Computed values

Calculations on Cr-site Ni (Ni(Cr)) in W2MoCrN4 [P-3m1, #164] (1 in every 4 substituted) with GGA-PBEsol (remark: doubtful) yield an energy of substitution of 1.24 eV.

With GGA-PBE, we obtain for Hf-site In (In(Hf)) in ordered Hf0.5Ti0.5O2 [I-4m2, #119] (1 in every 5 substituted) (remark: doubtful: it includes the strain energy of another functional's geometry) an energy of substitution of 8.17 eV.

With GGA-PBEsol, we obtain for Sb-site Bi (Bi(Sb)) in trigonal cesium antimony chloride [P321, #150] (1 in every 4 substituted) an energy of substitution of -0.36 eV.

Calculations on Sc-site Cd (Cd(Sc)) (site 1 of 2) in Sc2InN3 [P-3m1, #164] (1 in every 12 substituted) with GGA-PBEsol (remark: doubtful: it includes the strain energy of another functional's geometry) yield an energy of substitution of 6.05 eV.